Task: estimate the r2SCAN meta-GGA result for monoclinic Ca2Ga2Ni3 (C2/m, no. 12).
Answer: electrons per atom (filled shells, Ni 3d) 9.0, band centre from the Fermi level (filled shells, Ni 3d) -1.68 eV, electrons per atom (filled shells, Ga 4s) 1.4, band centre from the Fermi level (filled shells, Ga 4s) -6.87 eV, electrons per atom (filled shells, Ga 4p) 2.8 and band centre from the Fermi level (filled shells, Ga 4p) -2.83 eV

Task: estimate the r2SCAN meta-GGA result for hexagonal Ga2Hf6Mn (P-62m, no. 189).
Answer: electrons per atom (filled shells, Ga 4p) 2.5 and band centre from the Fermi level (filled shells, Ga 4p) -2.37 eV

Q: What does r2SCAN meta-GGA give for rhombohedral Ge4Ni2Pt (R-3m, no. 166)?
A: The electrons per atom (filled shells, Ge 4p) is 2.7 and the band centre from the Fermi level (filled shells, Ge 4p) is -4.21 eV.

Q: What does r2SCAN+rVV10 give for orthorhombic In2S2Se2Sr (Cccm, no. 66)?
A: The electrons per atom (filled shells, In 5s) is 1.0, the band centre from the valence band top (filled shells, In 5s) is -5.57 eV, the electrons per atom (filled shells, In 5p) is 1.6, the electrons per atom (filled shells, Se 4p) is 4.8, the band centre from the valence band top (filled shells, Se 4p) is -1.61 eV and the electrons per atom (filled shells, S 3p) is 4.9.

Task: estimate the r2SCAN meta-GGA result for tetragonal GeHLaMg (P4/nmm, no. 129).
Answer: electrons per atom (filled shells, La 5d) 2.0, band centre from the Fermi level (filled shells, La 5d) -3.31 eV, electrons per atom (filled shells, La 4f) 0.2, band centre from the Fermi level (filled shells, La 4f) -2.20 eV, electrons per atom (filled shells, Ge 4s) 1.5 and band centre from the Fermi level (filled shells, Ge 4s) -8.71 eV

Task: estimate the r2SCAN meta-GGA result for cubic Ga7Sc (Fm-3m, no. 225).
Answer: electrons per atom (filled shells, Sc 3d) 2.0, band centre from the Fermi level (filled shells, Sc 3d) -2.20 eV, electrons per atom (filled shells, Ga 4s) 1.2, band centre from the Fermi level (filled shells, Ga 4s) -5.59 eV, electrons per atom (filled shells, Ga 4p) 1.9 and band centre from the Fermi level (filled shells, Ga 4p) -4.23 eV

Task: estimate the r2SCAN+U result for PuTa4O11 (P6322).
Answer: electrons per atom (filled shells, Pu 6d) 1.0, band centre from the Fermi level (filled shells, Pu 6d) -6.94 eV, electrons per atom (filled shells, Pu 5f) 5.4, band centre from the Fermi level (filled shells, Pu 5f) -1.90 eV, electrons per atom (filled shells, Ta 5d) 2.4 and band centre from the Fermi level (filled shells, Ta 5d) -7.61 eV

Task: estimate the r2SCAN meta-GGA result for Co3Se4 (C2/m).
Answer: electrons per atom (filled shells, Co 3d) 7.7, band centre from the Fermi level (filled shells, Co 3d) -2.42 eV, electrons per atom (filled shells, Se 4p) 4.5 and band centre from the Fermi level (filled shells, Se 4p) -4.26 eV

Q: What does r2SCAN meta-GGA give for monoclinic As4Ni3PdTi2Zr (Pm, no. 6)?
A: The electrons per atom (filled shells, Zr 4d) is 3.2, the band centre from the Fermi level (filled shells, Zr 4d) is -3.15 eV, the electrons per atom (filled shells, Ti 3d) is 2.9, the band centre from the Fermi level (filled shells, Ti 3d) is -2.28 eV, the electrons per atom (filled shells, Ni 3d) is 8.9 and the band centre from the Fermi level (filled shells, Ni 3d) is -2.32 eV.

Task: estimate the r2SCAN+U result for monoclinic Cl6KPuTl2 (P21/c, no. 14).
Answer: electrons per atom (filled shells, Pu 5f) 5.2, band centre from the valence band top (filled shells, Pu 5f) -0.55 eV, electrons per atom (filled shells, Cl 3p) 5.5 and band centre from the valence band top (filled shells, Cl 3p) -2.67 eV

Task: estimate the r2SCAN meta-GGA result for Ca3Rh4Ge13 (Pm-3n).
Answer: electrons per atom (filled shells, Rh 4d) 8.4, band centre from the Fermi level (filled shells, Rh 4d) -3.30 eV, electrons per atom (filled shells, Ge 4s) 1.6, band centre from the Fermi level (filled shells, Ge 4s) -8.43 eV, electrons per atom (filled shells, Ge 4p) 2.7 and band centre from the Fermi level (filled shells, Ge 4p) -3.43 eV

Task: estimate the r2SCAN meta-GGA result for monoclinic K2O10Si3Sr3 (C2/c, no. 15).
Answer: electrons per atom (filled shells, K 3p) 6.0, band centre from the valence band top (filled shells, K 3p) -11.78 eV, electrons per atom (filled shells, Si 3p) 0.9, band centre from the valence band top (filled shells, Si 3p) -3.63 eV, electrons per atom (filled shells, O 2p) 5.2 and band centre from the valence band top (filled shells, O 2p) -1.95 eV

Task: estimate the r2SCAN meta-GGA result for orthorhombic FeGaSc (Amm2, no. 38).
Answer: electrons per atom (filled shells, Sc 3d) 1.9, band centre from the Fermi level (filled shells, Sc 3d) -1.67 eV, electrons per atom (filled shells, Fe 3d) 6.8, band centre from the Fermi level (filled shells, Fe 3d) -2.30 eV, electrons per atom (filled shells, Ga 4s) 1.1 and band centre from the Fermi level (filled shells, Ga 4s) -6.93 eV

Q: What does r2SCAN+rVV10 give for Ba3IrZn (P21/m)?
A: The electrons per atom (filled shells, Ba 5p) is 6.0, the band centre from the Fermi level (filled shells, Ba 5p) is -14.09 eV, the electrons per atom (filled shells, Ir 5d) is 8.8, the band centre from the Fermi level (filled shells, Ir 5d) is -1.96 eV, the electrons per atom (filled shells, Zn 3d) is 10 and the band centre from the Fermi level (filled shells, Zn 3d) is -7.31 eV.

Task: estimate the r2SCAN meta-GGA result for cubic Al3NNb3 (Fd-3m, no. 227).
Answer: electrons per atom (filled shells, Nb 4d) 4.1, band centre from the Fermi level (filled shells, Nb 4d) -2.63 eV, electrons per atom (filled shells, Al 3p) 2.2, band centre from the Fermi level (filled shells, Al 3p) -4.00 eV, electrons per atom (filled shells, N 2p) 4.0 and band centre from the Fermi level (filled shells, N 2p) -5.44 eV

Q: What does r2SCAN meta-GGA give for triclinic ordered In0.25Ga1.75O3 (P-1, no. 2)?
A: The electrons per atom (filled shells, In 5s) is 0.5, the band centre from the valence band top (filled shells, In 5s) is -4.77 eV, the electrons per atom (filled shells, In 5p) is 0.7, the band centre from the valence band top (filled shells, In 5p) is -3.04 eV, the electrons per atom (filled shells, Ga 4s) is 0.5 and the band centre from the valence band top (filled shells, Ga 4s) is -5.60 eV.